## SnPb5Te6 in C2/m, (010)-oriented surface, 13.6 Å film
BEEF-vdW results
remark: doubtful: it includes the strain energy of another functional's geometry
surface energy: 0.29 J/m2

## ordered Cd0.8Hg0.2S in Imm2, (100)-oriented surface, 8.3 Å film
LDA results
remark: doubtful: it includes the strain energy of another functional's geometry
surface energy: 0.47 J/m2

## CdTe in Pbca, (010) surface, 13.8 Å film
PBEsol results
surface energy: 0.18 J/m2

## ordered Ta0.2Nb0.8Mo in P4/mmm, (110)-oriented surface, 4.5 Å film
HSE06 results
remark: doubtful: it includes the strain energy of another functional's geometry
surface energy: 2.94 J/m2